r2SCAN on HSE06 geometries gives the (N_O–Mg_Hf) defect complex in baddeleyite-type hafnium oxide (charge +2, spin 1/2, on the O site with 3 Hf at a mean 2.08 Å, about C1 symmetry, nucleus: Hf with 6 O at 2.00 to 2.26 Å and 1 N at 2.61 Å, 2.61 Å from the atom with the most spin) (remark: the isotropic part lacks core polarization) a ¹⁷⁷Hf isotropic hyperfine parameter a_iso of -12.6 MHz and a ¹⁷⁷Hf anisotropic hyperfine parameter b (A∥ = a + 2b) of 2.55 MHz.

r2SCAN on HSE06 geometries gives the (Vac_O–Vac_Hf) defect complex in monoclinic HZO (HfZrO₄) (space group Pc, No. 7) (polar orthorhombic phase, Hf and Zr in alternate (001) planes, charge -1, spin 1/2, on the O site with 2 Hf and 1 Zr at a mean 2.11 Å, about C1 symmetry, nucleus: Hf with 8 O at 2.05 to 2.70 Å, 2.7 Å from the atom with the most spin) (remark: this charge is never the stable one; the isotropic part lacks core polarization) a ¹⁷⁷Hf isotropic hyperfine parameter a_iso of -7.70 MHz and a ¹⁷⁷Hf anisotropic hyperfine parameter b (A∥ = a + 2b) of -0.38 MHz.